Calculated properties

crystal & space group & functional & energy of formation [eV per atom] \\
\hline
NaCr4O2N3 & R-3m & r²SCAN & -1.42 \\